amorphous Ti0.78Si0.13Ta0.09O2.045 / r²SCAN+rVV10 (remark: a learned potential made the glass) / mass density 4.155 g/cc / E-modulus 110 GPa / mean cation coordination number 5.36 / mean bond length 1.905 angstrom / energy of formation ΔE_f -3.21 eV atom⁻¹
amorphous Sn0.43Ga0.32Zn0.18Ge0.07O1.66 / r²SCAN+rVV10 (remark: a learned potential made the glass) / mass density 5.953 g/cc / E-modulus 124 GPa / mean cation coordination number 5.12 / mean bond length 1.990 angstrom / energy of formation ΔE_f -1.80 eV atom⁻¹
amorphous Zr0.65Ga0.19Ta0.16O1.985 / r²SCAN+rVV10 (remark: a learned potential made the glass) / mass density 6.081 g/cc / E-modulus 128 GPa / mean cation coordination number 6.21 / mean bond length 2.081 angstrom / energy of formation ΔE_f -3.27 eV atom⁻¹
amorphous Hf0.63Zr0.3Ti0.07O2 / r²SCAN+rVV10 (remark: a learned potential made the glass) / mass density 7.815 g/cc / E-modulus 145 GPa / mean cation coordination number 6.36 / mean bond length 2.102 angstrom / energy of formation ΔE_f -3.67 eV atom⁻¹
amorphous Ta0.77Ti0.17Hf0.06O2.385 / r²SCAN+rVV10 (remark: a learned potential made the glass) / mass density 7.019 g/cc / E-modulus 90.4 GPa / mean cation coordination number 5.58 / mean bond length 1.958 angstrom / energy of formation ΔE_f -3.10 eV atom⁻¹
amorphous Si92Mg8 oxynitride with 55% N / r²SCAN+rVV10 (remark: a learned potential made the glass) / mass density 2.862 g/cc / E-modulus 174 GPa / mean cation coordination number 4.08 / mean bond length 1.742 angstrom / energy of formation ΔE_f -1.83 eV atom⁻¹
amorphous Zr80La20 oxide / r²SCAN+rVV10 (remark: a learned potential made the glass) / mass density 5.649 g/cc / E-modulus 119 GPa / mean cation coordination number 6.61 / mean bond length 2.213 angstrom / energy of formation ΔE_f -3.70 eV atom⁻¹
amorphous Si0.67Mg0.2Al0.13O1.735 / r²SCAN+rVV10 (remark: a learned potential made the glass) / mass density 2.416 g/cc / E-modulus 77.5 GPa / mean cation coordination number 4.09 / mean bond length 1.732 angstrom / energy of formation ΔE_f -2.99 eV atom⁻¹
amorphous Ge24Sb35Se41 / r²SCAN+rVV10 (remark: a learned potential made the glass) / mass density 5.241 g/cc / E-modulus 28.1 GPa / mean coordination 2.90 / mean bond length 2.611 angstrom / energy of formation ΔE_f -0.0743 eV atom⁻¹
amorphous Sn0.52Zn0.33In0.15O1.59 / r²SCAN+rVV10 (remark: a learned potential made the glass) / mass density 6.407 g/cc / E-modulus 116 GPa / mean cation coordination number 5.44 / mean bond length 2.069 angstrom / energy of formation ΔE_f -1.71 eV atom⁻¹
amorphous Zn0.42Sn0.31Zr0.22In0.05O1.555 / r²SCAN+rVV10 (remark: a learned potential made the glass) / mass density 6.097 g/cc / E-modulus 124 GPa / mean cation coordination number 5.43 / mean bond length 2.072 angstrom / energy of formation ΔE_f -2.18 eV atom⁻¹
amorphous SiMgBOxNy (Si:Mg:B = 89:6:5, O:N = 61:39) / r²SCAN+rVV10 (remark: a learned potential made the glass) / mass density 2.701 g/cc / E-modulus 138 GPa / mean cation coordination number 3.97 / mean bond length 1.695 angstrom / energy of formation ΔE_f -2.10 eV atom⁻¹